[r2SCAN+rVV10] ferroelectric o-phase (Pca21) Hf0.5Zr0.5O2 (001) layer between two grounded O-terminated IrO2 (100) contacts, 8 cation planes thick, ordered alloy, rutile IrO2 strained to fit the film, abrupt single-domain model, polarization counted from cubic fluorite, with 1 O removed for each outermost cation at its top interface, polarized toward the top interface, at the interface that the polarization points away from (remark: not checked against measurements; some inner layers became tetragonal or distorted; an electrode reconstructed; the film reconstructed here): areal density of contacts from the film's Hf to the electrode's Ir = 6.3 per nm², shortest length of contacts from the film's Hf to the electrode's Ir = 3.04 Å, mean length of contacts from the film's Hf to the electrode's Ir = 3.21 Å